Computed values

## InGaAl2O6 [R3]
PBEsol results
lattice parameter a: 5.035 Å
cell parameter along the c axis: 13.42 Å